Computed values

Compound & System & Functional & Remark & Result \\
\hline
Si(001) 2×1 surface without co-adsorbates & reaction CH2* → CH* + H* (decomposition of an adsorbed fragment; the group's H moves to a surface Si atom that is bonded to its site) bridging neighbouring atoms of two dimers in one row (Si and Si), 2.36 nm² cell & r²SCAN+rVV10 & this method missed its lab check on barriers; a state with two lone dangling bonds may have a lower, spin-polarized form & activation barrier 2.07 eV; reverse barrier 1.22 eV \\
α-cristobalite SiO$_{2}$(101) with 4.9 Q3 silanols (single Si-OH) per nm² & reaction O-AlMe(OiPr)* + H2O → O-Al(OH)(OiPr)* + CH4 (co-reactant's ligand exchange; following O-H* + AlMe2(OiPr) → O-AlMe(OiPr)* + CH4; the grafted Al is bonded to one O and one OH of the surface), 1.63 nm² cell & r²SCAN+rVV10 & this method missed its lab check on barriers; a lower path may exist & activation barrier (from the adsorbed state) 1.22 eV; transition-state energy (relative to the separated reactants) 0.29 eV; reverse barrier (from the adsorbed products) 1.95 eV \\